DFT results

Compound	Space group	Method	Result
Tc3Sc5B4	#47	DFT-r2SCAN	volume 13.7 Å³ per atom
CuLiO2	#141	r2SCAN+U	shear modulus 95 GPa; Young's modulus 233 GPa